Calculated properties

We ran SCAN on Zr5BN4 (space group I4/m) and found that its density of states N(E) averaged over approximately E_F ± 0.4 eV is 0.270 states/eV per atom. When Ba4MgZnBi4 (space group I222) is calculated with DFT-LDA, the harmonic average of the effective mass of holes over crystal directions is 0.186 m_0. We ran N12 on a Hg-for-Au substitution (HgAu) (next to 2 Au, 3 In and 4 Sb) in Au4In3Sb (space group Pmm2) (dopant: Hg, 12.5%) (remark: doubtful) and found that its density of states N(E) averaged over approximately E_F ± 0.4 eV is 0.382 states/eV per atom. When a neutral Mg vacancy (VMg) in CaMg6Y2 (space group P-31m) (54-atom host supercell, chemical potentials taken from the elemental phases) is calculated with r2SCAN meta-GGA, the ΔE_f is 1.35 eV. When CaSc2In3 (space group P4/mmm) is calculated with PET-OMAD-S (machine-learned potential), the Hill-averaged shear modulus G_H is 18.99 GPa, the Young's modulus (Voigt–Reuss–Hill average) is 51.07 GPa, the elastic stiffness constant C11 is 59.10 GPa, the elastic stiffness constant C12 is 49.74 GPa, the elastic stiffness constant C13 is 53.91 GPa and the elastic stiffness constant C33 is 62.56 GPa. When a neutral Fe vacancy in Fe2AlSi (space group Pm-3m) (32-atom cell) is calculated with GGA-PBEsol, the density of states N(E) averaged over approximately E_F ± 0.4 eV is 0.783 states/eV per atom, the degree of spin polarisation around E_F is -24.50 %, the total magnetization of the cell is 3.503 μ_B and the maximum site-projected spin moment is 1.088 μ_B. We ran DFT-LDA on an isolated sheet of In6TeS3Se2 (space group Cm) (thickness 1 layer) (remark: doubtful) and found that its ionization potential (IP) is 6.00 eV. When the (100) surface of TiCuGeSi (space group P4/nmm) (10.8 Å film) is calculated with r2SCAN+SOC (remark: doubtful: it includes the strain energy of another functional's geometry), the specific surface energy is 1.96 J/m2. When MgHfTiO5 (space group Cmc21) is calculated with HSE06+BSE, the lowest direct exciton binding energy is 1.059 eV, the E_X (lowest bright state) is 3.968 eV and the refractive index at 589 nm including excitonic effects is 2.113. We ran BLYP on Cs2LiCrBr6 (space group P-3m1) (remark: doubtful) and found that its harmonic average of the effective mass of holes over crystal directions is 3.374 m_0. When an In-for-Si substitution (InSi) in Ta5B2Si (space group Fmmm) (site fraction 1/4) is calculated with r2SCAN+D3(BJ)-ATM+SOC, the ΔE_sub is 3.51 eV. We ran optB88-vdW on a W-for-Cr substitution (WCr) in CrN (space group I4/m) (site fraction 1/12) and found that its density of states N(E) averaged over approximately E_F ± 0.4 eV is 0.717 states/eV per atom. We ran DFT-LDA on PtPd3Se8 (space group C2/m) and found that its density of states N(E) averaged over approximately E_F ± 0.4 eV is 0.389 states/eV per atom. We ran PET-OMat-S (machine-learned potential) on La2Pt3NiIn2 (space group P3m1) and found that its mean atomic volume is 21.8 Å^3/atom. When the (10-11) face of Li2CaAg2P2 (space group R-3m) (film 10.9 angstroms in thickness) is calculated with r2SCAN meta-GGA, the theoretical band gap is 0.57 eV. When CuAsSe2 (space group Pna21) is calculated with GGA-PBEsol (remark: without LO-TO splitting), the highest optical phonon frequency at Γ is 232 1/cm.